HgCdS2 (P-4m2) (temperature: 300, grain: 50) was studied in Boltzmann equation in PET-MAD, on a structure that the potential relaxed and DFT didn't, where its κ_l,avg (grain size 50 nm, 300 K, MLIP-BTE) equals 0.77 W m⁻¹ K⁻¹.
Within r2SCAN, Y4CON2 (R-3m) is found to have a mass density of 5.62 g/cc and an E_coh of 6.46 eV/atom.
Within Boltzmann equation in PET-MAD, on a structure that the potential relaxed and DFT didn't, BaCdTe₂ (C2/c) (temperature: 300) is found to have an average κ_L at 300 K (MLIP, BTE) of 0.34 W m⁻¹ K⁻¹, a MLIP-BTE lattice thermal conductivity κ_L in the best-conducting direction at 300 K of 0.41 W m⁻¹ K⁻¹, a κ_L along the lowest-κ direction at 300 K (MLIP, BTE) of 0.29 W m⁻¹ K⁻¹, a ratio of maximum to minimum directional lattice thermal conductivity at 300 K from the Boltzmann transport equation with a machine learning interatomic potential of 1.43, a directionally averaged lattice thermal conductivity κ_L of the isotopically pure crystal at 300 K from the phonon BTE with an ML potential of 0.34 W m⁻¹ K⁻¹ and a mean relative phonon linewidth at 300 K (BTE, machine-learning potential) of 5.41 %.
Within r2SCAN, CaTi(BO₃)₂ (R-3) (temperature: 300) is found to have a c-axis lattice thermal conductivity at 300 K from the Boltzmann transport equation with r2SCAN of 6.37 W m⁻¹ K⁻¹.
Within r2SCAN, CsNbO₃ (P-42₁c) is found to have a formation energy per atom of -2.62 eV/atom.
Within r2SCAN, ordered Cd₀.₅Zn₀.₅Sb₂ (P2₁2₁2₁) is found to have a V/N of 33.5 Å³/atom.
fluorite-type CoSi₂ (Fm-3m) (spin-orbit: if heavy) was studied in r2SCAN, where its lowest principal value of ρ_e-ph at 300 K from r2SCAN with any correction for spin-orbit interaction equals 9.02 μΩ·cm, its r2SCAN electrical resistivity anisotropy ratio (max/min, including any SOC correction) equals 1.00, its ρ_ph(77 K) from Ziman's formula (r2SCAN, with any SOC correction) equals 0.74 μΩ·cm, its relative increase in electron-phonon resistivity with temperature at 300 K in r²SCAN (spin-orbit correction included, if any) equals 0.419 % per K, its Drude relaxation time at 300 K (r2SCAN, with any spin-orbit correction) equals 12.6 fs and its r2SCAN plasma energy including any spin-orbit correction equals 6.55 eV.
Within Boltzmann transport at a constant relaxation time (r2SCAN's bands fitted to HSE06's, with spin-orbit coupling), ordered Mg₂.₅Zn₀.₅Sb₂ (P3m1) (temperature: 300, bands: hse06, doping: 19) is found to have a thermopower at n = 10¹⁹ cm⁻³ and T = 300 K within the constant scattering time approximation of -255 uV/K, an electron conductivity effective mass at 300 K and a carrier concentration of 10¹⁹ cm⁻³ of 0.19 m₀, a N_v*K* for 10¹⁹ electrons/cm³ at T = 300 K of 7.2, a power factor S²σ at optimal electron doping at 300 K for a relaxation time of 10 fs of 13.1 μW/(cm K²), an n-type PF_max (best axis, 300 K, τ = 10 fs) of 15.0 μW/(cm K²) and a thermoelectric power factor (PF) anisotropy ratio, best/worst axis, with electron doping optimized for the best axis (T = 300 K) of 1.6.
TaMo₃ (Imma) was studied in r2SCAN, where its magnetization M equals 0.00 μ_B/atom.
Rh₃VO₆ (R3) (temperature: 300) was studied in r2SCAN+U, where its Γ_4ph/Γ_total of heat-carrying phonons at 300 K (r2SCAN+U, BTE) equals 2.2 % and its r2SCAN+U BTE phonon MFP at 50% thermal conductivity accumulation at 300 K equals 154.1 nm.
cadmoindite (CdIn₂S₄) was studied in HSE06, where its formation energy per atom equals -0.73 eV/atom.
Zr4MoGe3 (P-31m) (spin-orbit: if heavy) was studied in phonons alone in r2SCAN, at 300 K, where its ρ_ph(300 K) equals 104.87 μΩ·cm and its electron λ_mfp(300 K) equals 3.5 nm.
6R-CaGe2 (R-3m) was studied in r2SCAN, where its magnetization M equals 0.00 μ_B/atom.
PrTa₂Si₂C (P4/mmm) was studied in r2SCAN, where its mass density equals 9.11 g/cc, its decomposition energy ΔE_d (compound minus competing phases) equals 87 meV per atom and its DOS(E_F) equals 0.50 per eV per atom.
Within Boltzmann equation in PET-MAD, on a structure that the potential relaxed and DFT didn't, RbKHfTaON₃ (Pbca) (temperature: 300) is found to have a relative weight of the Wigner coherence term in κ_lat at 300 K (BTE with an ML interatomic potential) of 50.02 %, a four-phonon scattering rate normalized to the total rate for heat-carrying phonons at 300 K (BTE with MLP force constants) of 18.9 %, a phonon mean free path at 50% cumulative lattice thermal conductivity at 300 K (BTE, machine-learning potential) of 3.4 nm, an a-axis lattice thermal conductivity at 300 K (BTE, machine-learned potential) of 0.94 W m⁻¹ K⁻¹, a b-axis lattice thermal conductivity at 300 K (machine-learned interatomic potential, phonon BTE) of 0.98 W m⁻¹ K⁻¹ and a MLIP-based BTE lattice thermal conductivity along c at 300 K of 1.10 W m⁻¹ K⁻¹.
Li4CoGa2 (R-3m) (no spin) was studied in r2SCAN, where its mass density equals 3.86 g/cc, its E_coh equals 2.53 eV/atom and its DOS(E_F) equals 0.454 per eV per atom.
BaCdSiS4 (Ama2) was studied in r2SCAN+rVV10, where its bulk modulus K equals 40 GPa.
the ordered Mg₀.₂Cd₀.₈Cu(210) surface (P4/m) was studied in r2SCAN, where its surface energy per unit area equals 1.10 J/m2.
Within r2SCAN, NaAgIn₂O₄ (P6₃/mmc) is found to have a formation energy per atom of -1.56 eV/atom.
ordered Sc₀.₁₂₅Al₀.₈₇₅N (P3m1) was studied in an optimally tuned hybrid, where its calculated electronic band gap equals 5.97 eV.
ZrIrSb (F-43m) (carriers: holes) was studied in a thermal average over PBEsol's bands (fitted to HSE06's, with spin-orbit coupling), where its HSE06 hole conductivity mass m*_cond equals 0.579 m₀.
Fe₂RuTe₆ (P-31m) was studied in r2SCAN, where its G equals 81 GPa and its Young's modulus of elasticity equals 192 GPa.
La₃AlPo₆ (Cmc2₁) (temperature: 900, carriers: holes, doping: 19) was studied in r2SCAN's bands with HSE06's correction to the gap (with spin-orbit coupling), where its calculated E_gap with SO coupling equals 0.93 eV.
Within r2SCAN, Ni₃BeSi₄ (R-3m) is found to have an intrinsic resistivity at 300 K of 8.3 μΩ·cm.